Computed values

1. clean (110) surface of tungsten, reaction MoCl5 → MoCl4* + Cl* at a full inhibitor layer of acetylacetone (enol) (bound by Hacac → C5H7O2* + ½ H2; 2.7 per nm²), less one molecule per cell,, 1.48 nm² periodic slab model: optB88-vdW//r2SCAN+rVV10 (remark: not checked against measurements; from a constrained structure, not a true saddle; other bonds change too) TS energy relative to separated reactants -5.75 eV, E_TS − E_IS, with the adsorbed state as initial state (IS) 0.34 eV, change in transition-state energy due to the inhibitor (inhibited − uninhibited, most favorable site on each) 0.25 eV
2. SiOCH, modeled as methylated amorphous SiO2 with 2.8 Si-CH3 and 1.4 OH per nm², reaction [C4H12NSi]* + Ru(cymene)(chd) → [C4H12NSi]Ru(cymene)* + chd (Ru(cymene)(chd) = (1,3-cyclohexadiene)(p-cymene)ruthenium) at a full inhibitor layer of bis(dimethylamino)dimethylsilane (bound by SiMe2(NMe2)2 + H* → SiC4H12N* + C2H7N; 0.7 per nm²), 1.45 nm² periodic slab model: HSE06-D3(BJ)//r2SCAN+rVV10 (remark: not checked against measurements; from a constrained structure, not a true saddle; one patch of a glass that a learned potential made; the products lie above the transition state; the slab may have a lower form; the top may be a constrained point on the way into the layer) TS energy relative to separated reactants 1.60 eV
3. amorphous Si3N4 with 4.3 NH2 and 4.3 NH per nm², reaction [C2H3O2]* + HfCpCl3 → Cl* + [C2H3O2]Hf(C5H5)Cl2 (HfCpCl3 = trichloro(cyclopentadienyl)hafnium) at a full inhibitor layer of acetic acid (bound by AcOH + NH2* → C2H3O2* + NH3; 4.3 per nm²), less one molecule per cell,, 1.16 nm² cell: rev-vdW-DF2//r2SCAN+rVV10 (remark: not checked against measurements; its edge-sharing tetrahedra may be unusually reactive; one patch of a glass that a learned potential made; the slab has a lower form) TS energy relative to separated reactants 0.74 eV, E_TS − E_IS, with the adsorbed state as initial state (IS) 1.91 eV, ΔE_r for forming the adsorbed products from the non-interacting reactants -0.69 eV, ΔE, separated reactants → separated products 0.08 eV
4. bare Mo(110), reaction Mo(NtBu)2(NMe2)2 → Mo(NtBu)2(NMe2)* + NMe2* (Mo(NtBu)2(NMe2)2 = bis(tert-butylimido)bis(dimethylamido)molybdenum) at a full inhibitor layer of bis(dimethylamino)dimethylsilane (bound by SiMe2(NMe2)2 → SiC6H17N2* + ½ H2; 2.0 per nm²), 1.54 nm² cell: optB88-vdW//r2SCAN+rVV10 (remark: not checked against measurements; a higher saddle may lie on the way; an unconfirmed saddle; the inhibitors move aside, over an unknown barrier) TS energy relative to separated reactants 2.52 eV, E_TS − E_IS, with the adsorbed state as initial state (IS) 3.54 eV, change in transition-state energy due to the inhibitor (inhibited − uninhibited, most favorable site on each) 6.55 eV
5. amorphous Si42C10O64 cell representing H-free SiOC with 9 at.% C, reaction Si-C + H2O → Si-OH + H-C of one molecule with one Si-C bond, local geometry of one 1.94 Å bond selected for an energetically low transition state: target Si linked to 3 O and 1 C, outgoing C to 4 Si with back bonds at 106°, 110° and 114° to the reacting bond: rev-vdW-DF2 on r2SCAN+rVV10 geometries (remark: barely checked against measurements; the glass is a bond-switching model; probably about 0.2 eV too low, to judge by coupled cluster on molecules) energy of the transition state with respect to the separated reactants (free molecule and glass) 0.66 eV, E_TS − E(lowest state of the molecule beside the bond) 1.17 eV
6. organosilicate glass (SiCOH) with one methyl group to each Si (modelled as Si22C22O33H66), reaction Si-CH3 + H2 → Si-H + CH4 of one molecule with one Si-CH3 bond, at one 1.84 Å bond picked as typical, with the attacked Si bonded to 3 O and 1 C, and the leaving C to 3 H and 1 Si at angles of 110°, 111° and 113° to the bond: rev-vdW-DF2 on r2SCAN+rVV10 geometries (remark: barely checked against measurements; the glass is a bond-switching model; other bonds change too; probably about 0.2 eV too low, to judge by coupled cluster on molecules) energy of the transition state with respect to the separated reactants (free molecule and glass) 3.10 eV, E_TS − E(lowest state of the molecule beside the bond) 3.09 eV
7. bare Ru(0001), reaction Hf(NMe2)4 → C8H23HfN4* + H* (by C-H scission; Hf(NMe2)4 = tetrakis(dimethylamido)hafnium) at a full inhibitor layer of butanethiol (bound by BuSH → C4H9S* + ½ H2; 5.7 per nm²), 1.57 nm² cell: rev-vdW-DF2//r2SCAN+rVV10 (remark: not checked against measurements; a surface atom is drawn up, over an unknown barrier; from a constrained structure, not a true saddle) TS energy relative to separated reactants 4.79 eV, E_TS − E_IS, with the adsorbed state as initial state (IS) 5.28 eV, change in transition-state energy due to the inhibitor (inhibited − uninhibited, most favorable site on each) 7.63 eV
8. amorphous HfO2 with 6.7 OH per nm², reaction O-H* + Ru(EtCp)2 → O-Ru(EtCp)* + EtCpH (Ru(EtCp)2 = bis(ethylcyclopentadienyl)ruthenium) at a full inhibitor layer of ethanol (bound by EtOH + OH* → C2H5O* + H2O; 5.9 per nm²), less one molecule per cell,, 1.19 nm² cell: optB88-vdW//r2SCAN+rVV10 (remark: not checked against measurements; an unconfirmed saddle; one patch of a glass that a learned potential made) TS energy relative to separated reactants 1.37 eV, E_TS − E_IS, with the adsorbed state as initial state (IS) 2.53 eV, change in transition-state energy due to the inhibitor (inhibited − uninhibited, most favorable site on each) 0.97 eV
9. amorphous Al2O3 with 7.2 OH per nm², reaction [C6H6N]* + MoO2Cl2 → Cl* + [C6H6N]MoO2Cl at a full inhibitor layer of aniline (bound by aniline + OH* → C6H6N* + H2O; 4.5 per nm²), 1.11 nm² cell: rev-vdW-DF2//r2SCAN+rVV10 (remark: not checked against measurements; from a constrained structure, not a true saddle; one patch of a glass that a learned potential made; the constraint may raise the top; the slab has a lower form) TS energy relative to separated reactants 1.22 eV, E_TS − E_IS, with the adsorbed state as initial state (IS) 1.48 eV
10. clean TiN(100) surface, reaction RuO4 → RuO3* + O* at a full inhibitor layer of 1,3-dimethylimidazol-2-ylidene (bound by IMe → C5H7N2* + ½ H2; 3.4 per nm²), less one molecule per cell,, 1.78 nm² periodic slab model: rev-vdW-DF2//r2SCAN+rVV10 (remark: not checked against measurements; from a constrained structure, not a true saddle; its electronic state is in doubt; other bonds change too) TS energy relative to separated reactants -6.49 eV, change in transition-state energy due to the inhibitor (inhibited − uninhibited, most favorable site on each) -0.87 eV
11. x = 1.5 composition of a-SiOₓ modeled by Si44O66, reaction Si-Si + H2O → Si-OH + H-Si of one molecule with one Si-Si bond, at one 2.42 Å bond picked for a low transition state and for a low product, with the attacked Si bonded to 2 O and 2 Si, and the leaving Si to 2 O and 2 Si at angles of 102°, 111° and 117° to the bond: r2SCAN on r2SCAN+rVV10 geometries (remark: barely checked against measurements; the glass is a bond-switching model; probably about 0.2 eV too low, to judge by coupled cluster on molecules) energy of the transition state with respect to the separated reactants (free molecule and glass) 1.18 eV, E_TS − E(lowest state of the molecule beside the bond) 1.35 eV
12. amorphous Ta2O5 surface with an OH density of 4.7 nm⁻², reaction O-H* + MoO2Cl2 → O-MoO2Cl* + HCl at a full inhibitor layer of trimethoxy(propyl)silane (bound by Si(nPr)(OMe)3 + H* → SiC5H13O2* + CH4O; 1.6 per nm²), less one molecule per cell,, 1.27 nm² periodic slab model: r2SCAN+rVV10 (remark: not checked against measurements; an unconfirmed saddle; one patch of a glass that a learned potential made; the slab has a lower form) TS energy relative to separated reactants -0.57 eV, E_TS − E_IS, with the adsorbed state as initial state (IS) 0.60 eV, change in transition-state energy due to the inhibitor (inhibited − uninhibited, most favorable site on each) 0.68 eV
13. a-SiBCN containing 8 at.% H (Si28B24N54C8H10 cell), reaction Si-C + NH3 → Si-NH2 + H-C of one molecule with one Si-C bond, at one 1.77 Å bond picked for a low transition state and for a low product, with the attacked Si bonded to 2 N and 1 C, and the leaving C to 1 B and 2 Si at angles of 110° and 117° to the bond: r2SCAN+rVV10 (remark: barely checked against measurements; the glass is a bond-switching model; this glass's gap and easiest reactions may be those of defects; probably about 0.2 eV too low, to judge by coupled cluster on molecules; the attacked bond doesn't fully break) energy of the transition state with respect to the separated reactants (free molecule and glass) -0.46 eV, E_TS − E(lowest state of the molecule beside the bond) 1.42 eV
14. bare Cu(111), reaction SiH2I2 → SiH2I* + I* at a full inhibitor layer of aniline (bound by aniline → C6H6N* + ½ H2; 5.4 per nm²), less one molecule per cell,, 1.48 nm² cell: rev-vdW-DF2//r2SCAN+rVV10 (remark: not checked against measurements; the top may be a constrained point on the way into the layer) TS energy relative to separated reactants 0.08 eV